| formula | symmetry | method | remark | magnetic moment per atom [μB per atom] |
|---|---|---|---|---|
| LiCuZnGeS4 | I-4 | HSE | - | 0.00 |
| Ga3Mo6N4 | P-6m2 | r²SCAN | - | 0.00 |
| V3B7 | C2/m | r²SCAN | - | 0.00 |
| triclinic S6O17 | #1 | r²SCAN | - | 0.00 |
| orthorhombic BaDyCuTe3 | #63 | r²SCAN+rVV10 | 4f moments left out | 0.00 |
| orthorhombic MoFeP | #62 | r²SCAN | the magnetic order is undecided | 0.00 |
| CoGa3O6 | P21/m | r²SCAN+U | - | 0.00 |
| trigonal IrPtSn2 | #164 | optB86b-vdW | - | 0.00 |
| hexagonal ZrPt3 | #194 | r²SCAN | - | 0.00 |
| triclinic Sr21Zn41Si3P40 | #1 | LAK | - | 0.00 |
| tetragonal KAl3As2S2 | #119 | r²SCAN+rVV10 | - | 0.00 |
| tetragonal Ni3CuZn4 | #139 | r²SCAN | - | 0.00 |